First-principles data

crystal; symmetry; functional; result
monoclinic AgIn6Sn2; C2/m, #12; r2SCAN; "unscreened Drude plasma frequency ħω_p 6.41 eV; lowest unscreened intraband plasma energy over electric-field directions 5.25 eV; lowest plasmon frequency 11.26 eV; plasmonic quality factor −ε_1/ε_2 at 633 nm 1.3; absorptance averaged over the solar spectrum in the opaque limit 17 %; daylight transmission at 10 nm thickness 15 %"
tetragonal Zr2NiPdAg2In2; P-4m2, #115; r2SCAN; "unscreened Drude plasma frequency ħω_p 3.53 eV; lowest unscreened intraband plasma energy over electric-field directions 3.43 eV; lowest plasmon frequency 12.85 eV; absorptance averaged over the solar spectrum in the opaque limit 49 %; daylight transmission at 10 nm thickness 31 %; hyperbolic bandwidth 0.00 eV"
MgHf3; I4/mmm; r2SCAN; "spectral reflectance R(λ) at 450 nm 54 %; spectral reflectance R(λ) at 550 nm 58 %; spectral reflectance R(λ) at 633 nm 56 %; spectral reflectance R(λ) at 650 nm 57 %"
orthorhombic Cs2CoTiS4; Fddd, #70; r²SCAN+rVV10; cell volume per atom 30 Å^3/atom
CuMnTe4; P21/c; r²SCAN+rVV10; "nearest-neighbour bond length d(Cu–Te) 2.75 Å; nearest-neighbour spacing d(Te–Te) 2.78 Å; nearest-neighbour bond length d(Mn–Te) 2.83 Å"
tetragonal Pu2Pt2In; P4/mbm, #127; r2SCAN; cell volume per atom 23 Å^3/atom
tetragonal RuRh5Pd2; I4/mmm, #139; r2SCAN; "elastic constant C11 397 GPa; elastic constant C12 196 GPa; elastic constant C13 186 GPa; elastic constant C33 371 GPa; elastic constant C44 145 GPa; elastic constant C66 178 GPa"
hexagonal PuRh3B2; P6/mmm, #191; r2SCAN; total magnetic moment per atom 0.0 μ_B/atom
Hf5ZrIn6; Immm; r2SCAN; "spectral reflectance R(λ) at 450 nm 45 %; spectral reflectance R(λ) at 550 nm 48 %; spectral reflectance R(λ) at 633 nm 49 %; spectral reflectance R(λ) at 650 nm 49 %"
orthorhombic V6Ge5; Ibam, #72; r2SCAN; "elastic constant C44 76.7 GPa; elastic constant C55 106 GPa; elastic constant C66 92.6 GPa"
orthorhombic ZnFeO(BO3); Pmc2_1, #26; r²SCAN+U shifted to the HSE06 gap; "index of refraction for a-polarized light (589 nm) 2.02; real part of the refractive index for E ∥ b at 589 nm 2.13; real part of the refractive index for E ∥ c at 589 nm 2.04"
LaMgPtAl; Amm2; r2SCAN; "abs(C_Q) for Al 4.74 MHz; highest-frequency Al NQR line 1.37 MHz"
TlSrSeCl; R3m; r²SCAN+rVV10; "mean atoms-in-molecules (AIM) charge on Tl 0.53 e; mean atoms-in-molecules (AIM) charge on Sr 1.54 e; mean atoms-in-molecules (AIM) charge on Se -1.23 e; mean atoms-in-molecules (AIM) charge on Cl -0.84 e"
Rb2IF7; C2/c; HSE06; computed energy band gap 5.0 eV
orthorhombic Tm3Fe2Ge3; Cmcm, #63; r2SCAN; "mean atoms-in-molecules (AIM) charge on Tm 1.50 e; mean atoms-in-molecules (AIM) charge on Fe -0.25 e; mean atoms-in-molecules (AIM) charge on Ge -1.33 e"
monoclinic Ba2LaMoO6; C2/m, #12; HSE06; computed energy band gap 1.4 eV
orthorhombic Rb2F3; Cmc2_1, #36; r²SCAN shifted to the HSE06 gap; "index of refraction for a-polarized light (589 nm) 1.43; real part of the refractive index for E ∥ b at 589 nm 2.72; real part of the refractive index for E ∥ c at 589 nm 1.49"
triclinic C16H24CaN6O10S4; P-1, #2; r²SCAN+rVV10; "occupation n_2p per C atom 2.8; barycentre of the filled part of the C 2p band referenced to the valence band edge E_v -5.00 eV; occupation n_2p per O atom 5.0; barycentre of the filled part of the O 2p band referenced to the valence band edge E_v -3.99 eV; occupation n_2p per N atom 3.6; barycentre of the filled part of the N 2p band referenced to the valence band edge E_v -5.61 eV"
trigonal Ba3CrU2S9; P-3m1, #164; r²SCAN+rVV10; computed energy band gap 0.0 eV
monoclinic Ba6RhPtAg2; P2_1/c, #14; r2SCAN; "occupation n_5p per Ba atom 6.0; occupied Ba 5p band centre relative to E_F -14.12 eV; occupation n_4d per Rh atom 9.1; occupied Rh 4d band centre relative to E_F -1.73 eV; occupation n_5d per Pt atom 9.5; occupied Pt 5d band centre relative to E_F -2.92 eV"
tetragonal Zr8Ta; I4/mmm, #139; r2SCAN; "mean atoms-in-molecules (AIM) charge on Zr 0.23 e; mean atoms-in-molecules (AIM) charge on Ta -1.84 e"
NiSi3P2; P1; r2SCAN; "occupation n_3d per Ni atom 8.8; occupied Ni 3d band centre relative to E_F -3.11 eV; occupation n_3p per Si atom 2.6; occupied Si 3p band centre relative to E_F -4.44 eV; occupation n_3p per P atom 3.6; occupied P 3p band centre relative to E_F -4.41 eV"
orthorhombic LiPrSn2; Cmcm, #63; r2SCAN; "nearest-neighbour bond length d(Li–Sn) 2.52 Å; nearest-neighbour bond length d(Pr–Sn) 3.42 Å"
orthorhombic PtOF2; Pca2_1, #29; r²SCAN+rVV10; cell volume per atom 11 Å^3/atom